DFT results

crystal & case & theory & remark & result \\
\hline
dissociative attachment of a free electron to FeO$_2$ (gas phase, products FeO⁻ and O) & - & CCSD(T)//ωB97X-D3(BJ) & not checked against measurements; some of this molecule's thresholds have a large triples correction; a ground state's spin is unsure & thermochemical threshold energy at 0 K 2.84 eV \\
NH$_2$-covered Co/Si-terminated CoSi(100) & supercell area of 1.17 nm² & optB88-vdW//rev-vdW-DF2 & not checked against measurements; the surface itself rearranges; at best metastable in rev-vdW-DF2; a forced packing, past saturation & mean formation energy per adsorbate (16.2 per nm², against NH3(g) and H2(g)) 0.37 eV \\